DFT results

| compound | symmetry | case | functional | calculated smallest direct gap [eV] |
|---|---|---|---|---|
| ordered In0.25Al0.5Ga0.25As0.5Sb0.5 | Pm | - | DFT-r2SCAN | 0.401 |
| ordered Hg0.2Zn0.8Te | I-4m2 | at p = 2 GPa | DFT-PBEsol | 0.828 |
| Mg2Cd3Se5 | R-3m | - | DD-PBE0 | 1.414 |
| Cd2In3AlO8 | R-3m | - | evGW0@PBEsol | 2.546 |
| SiS2 | Pna21 | - | DD-RSH-CAM | 4.960 |
| YHBr2 | P63/mmc | +2.4% biaxial strain in the (0001) plane, other dimensions held | r2SCAN+D3(BJ) | 3.983 |
| Zr3SSe5 | P3m1 | - | WC | 0.867 |
| CaZrP2O8 | C2/m | in the SrZrP2O8 lattice | rMS-RPBEl | 4.176 |